Within HSE06 ΔSCF on r2SCAN geometries, the complex formed by silicon on the arsenic site and silicon on the arsenic site (SiAs–SiAs) in zinc-blende GaAs (charge 0, atom: As with 4 Ga at 2.43 to 2.47 Å, 4.0 Å from the defect) (remark: such values missed their lab check; the ground state's spin is unsure; one k-point can split like atoms by about 0.3 eV; less sure, as charge may have moved towards the hole) is found to have an As 3d core-level shift relative to the perfect crystal of -0.22 eV.

Within HSE06 ΔSCF, an As atom (bonded to 1 As at 2.47 Å, 1 Ga at 2.51 Å and 2 In at 2.65 to 2.68 Å; bonded to the added As; 6.8 Å into the In0.5Ga0.5As from the interface) at As on Ga's site with added H (charge +1; 8.8 Å into the In0.5Ga0.5As from the interface) in a stack of Al2O3 on As-terminated In0.5Ga0.5As(001) (remark: atoms' shifts narrowly missed their lab check; one small model of the interface; the alloy is an ordered stand-in) is found to have an As 3d core-level shift relative to the mean binding energy inside defect-free In₀.₅Ga₀.₅As of 0.65 eV.